Computed values

α-cristobalite SiO2(101) with a single-silanol density of 4.9 nm⁻², band of the Si-O stretch of OH bonded to Si (mixed with the motion of the slab's own bonds; bend of OH bonded to Si; the lower in wavenumber of 2 such; 2 modes per cell) at the reacting site after the step O-Hf(C5H5)2Cl* + H2O → O-Hf(C5H5)2(OH)* + HCl (earlier: HfCp2Cl2 binds at O-H and loses Cl as HCl), cell area 1.6 nm² by r2SCAN+rVV10 (remark: the product may have lower forms) → mean length of the stretching bonds 1.633 Å, Cartesian force constant between the bond's two atoms (along the bond) 26.0 eV/Å², share of the named motion in the band 56 %